Simulation summary

O vacancy with added N near the amorphous Al2O3/amorphous InGaZnO4 interface, a-Al2O3 side of interface 2, d = 0.4 Å; DFT (r2SCAN) (remark: one site in one model; not checked against measurements); energy required to remove the N atom to a free neutral atom at fixed defect charge 0: 4.84 eV
O vacancy with added N near the amorphous SiO2/amorphous InGaZnO4 interface, a-InGaZnO4 side of interface 1, d = 6.4 Å; hybrid DFT (HSE06) (remark: one site in one model; a nearby site is lower; a lower state of another sort isn't counted; a lower structure may be missing; includes a wider rearrangement of the stack; an unsure charge correction; not checked against measurements); detachment energy of nitrogen as a free atom when the Fermi level lies at the valence band edge of amorphous InGaZnO4: 7.88 eV; energy released on binding a free N atom, with the Fermi level at mid-gap of amorphous InGaZnO4: 5.26 eV